First-principles data

Q: What does rev-vdW-DF2 give for BC on CsCl-structured RuSi(110), mixed Ru/Si termination (remark: the surface itself rearranges)?
A: The net Bader charge on the adsorbate is -1.50 e, the work function change on adsorption (one adsorbate per 0.97 nm²) is -0.10 eV and the highest harmonic wavenumber of the adsorbate is 935 cm-1.

Task: estimate the a collision-limit estimate on ωB97M(2)//PBE0-D3(BJ) result for the gas-phase reaction SiH2(NMe3) → SiH2 + NMe3 (remark: not checked against measurements).
Answer: log10 of an upper bound on the high-pressure rate constant in s⁻¹ (200 °C) 2.2, log10 of an upper bound on the high-pressure rate constant in s⁻¹ (300 °C) 4.9 and log10 of an upper bound on the high-pressure rate constant in s⁻¹ (400 °C) 6.8

Task: estimate the r2SCAN+rVV10 result for H<sub>2</sub>O/Nb(110), clean surface (undissociated, 0.81 molecules/nm²) (remark: this method missed its lab check; at best metastable, as a reacted form is lower in r2SCAN+rVV10).
Answer: adsorption energy (negative if bound) -0.85 eV

Q: What does r2SCAN+rVV10 give for the reaction O-H* + SnI4 → O-SnI3* + HI (first ligand exchange) on hydroxylated (010) surface of β-Ga<sub>2</sub>O<sub>3</sub> with terminal and bridging OH densities of 5.8 and 5.8 nm⁻², respectively (surface cell area 1.37 nm²)?
A: The zero-point correction to the activation barrier (from an intermediate) is -0.14 eV, the zero-point correction to the transition-state energy (relative to the separated reactants) is -0.12 eV, the zero-point correction to the adsorption energy before reaction is 0.01 eV and the zero-point correction to the reaction energy (from the separated reactants to the separated products) is -0.16 eV.

Q: What does r2SCAN+rVV10 give for the etch step (*O)SiF3 + CHF3(g) → *OCHF2 + SiF4(g) (CHF3 breaking the last Si-O back bond; once the site has reacted with 2 HF) on α-cristobalite SiO<sub>2</sub>(101) surface with 4.9 single silanols/nm² (1.63 nm² supercell) (remark: this method missed its lab check on barriers)?
A: The activation barrier (from the adsorbed state) is 2.47 eV, the transition-state energy (relative to the separated reactants) is 2.09 eV, the reverse barrier (from the adsorbed products) is 2.64 eV and the overall barrier (largest rise from any state to a later one, desorption included) is 2.47 eV.

Task: estimate the ωB97X-D3(BJ) result for the gas-phase reaction Ru(tmm)(CO)2 + Si(CH3)(OSiH3)3 → Ru(Si(OSiH3)3)(CH3)(tmm)(CO)2 (second reactant: a molecular model of a methyl; surface modeled: a low-k organosilicate; tmm: trimethylenemethane).
Answer: Hirshfeld charge on the Ru in the product 0.33 e

Q: What does rev-vdW-DF2 give for Ta(CH<sub>2</sub>)(CH<sub>3</sub>) surface species on a TaSi<sub>2</sub>(10-12) slab with silicon termination (remark: this method missed its lab check)?
A: The formation energy (against Ta(s), CH4(g) and H2(g)) is 0.99 eV.

Task: estimate the r2SCAN with HSE06 band edges result for gold at an interstitial site in monoclinic hafnium dioxide (optimal growth conditions for doping, Au at 0 eV on a chemical-potential scale where the pure element is 0) (remark: a lower state may be missing; not checked against measurements).
Answer: formation energy with Fermi level at valence band top (charge +2) 0.93 eV, formation energy with Fermi level at valence band top (charge +1) 3.01 eV, formation energy with Fermi level at valence band top (charge 0) 6.87 eV, formation energy with Fermi level at valence band top (charge -1) 10.36 eV and formation energy with Fermi level in mid gap 5.85 eV

Q: What does PBEsol ΔSCF on HSE06 geometries give for a Si atom (bonded to 1 O at 1.65 Å, 1 N at 1.79 Å and 2 Si at 2.35 to 2.37 Å; 0.4 Å into the Si from the interface) in a stack of (001) silicon with a nitrided SiO<sub>2</sub> dielectric (remark: atoms' shifts narrowly missed their lab check; one small model of the interface; the frozen core made Si's shifts 12% too large in test molecules)?
A: The core-level Si 2p binding-energy shift (relative to the mean line inside the Si) is 1.63 eV, the initial-state part of the Si 2p shift (relative to the mean line inside the Si) is 1.06 eV and the final-state (screening) part of the Si 2p shift (relative to the mean line inside the Si) is 0.57 eV.

Q: What does r2SCAN on r2SCAN+rVV10 geometries give for 2H-MoSe<sub>2</sub>:Nb (P63/mmc, [Nb] = 5.0×10²⁰ cm⁻³, 3.12% of Mo sites) (bulk layered compound, periodic impurities in the neutral charge state, lattice vectors from r2SCAN+rVV10 before doping, SOC off) (remark: the same calculation in HSE06 missed its lab check; the sampled k-points may miss some valleys)?
A: The optical effective mass (undoped host with as many holes in jellium) is 1.00 m_e and the unscreened plasma energy (undoped host with as many holes in jellium) is 0.834 eV.

Task: estimate the HSE06//r2SCAN+rVV10 result for the removal of one surface atom as SiO(g) on H-passivated Si<sub>0.5</sub>Ge<sub>0.5</sub>(100)-2×1 (1 H/dimer atom) at an added O coverage of 6.5 atoms nm⁻² (surface unit cell of 1.23 nm²) (remark: not checked against measurements; a rebuilt layer, which a real surface needn't reach; an upper bound; one random arrangement of the alloy).
Answer: removal energy (at the easiest site found, with any ligands taken from the surface) 3.89 eV

Task: estimate the BEEF-vdW on rescaled rev-vdW-DF2 geometries result for a single P-for-Si substitution 4.9 Å under the mixed Ni–Si termination of NiSi(111) (axes chosen so that b < a < c) (remark: the same calculation in rev-vdW-DF2 missed its lab check on pure metals).
Answer: substitution energy (P taken from gaseous PH3 minus 3/2 H2, Si returned to solid Si) 0.01 eV